Calculated properties

Formula	Space group	Case	Theory	Remark	Result
iron cobaltite (Co₂FeO₄)	Imma, #74	(001) slab	r²SCAN	may be polar	surface energy per unit area 1.4 J/m²
CaCuZn3	Cmcm	(110) surface	r²SCAN+rVV10	-	work function φ 3.8 eV
Zn24V15O60(AsO4)	Cm	-	r²SCAN	-	density 4.95 g/cm³; decomposition energy (negative if stable) 1 meV atom⁻¹; cohesion energy 4.90 eV per atom
Fe₃TcHf₂	P6₃/mmc, #194	-	r²SCAN	-	formation energy from the elements -0.3 eV per atom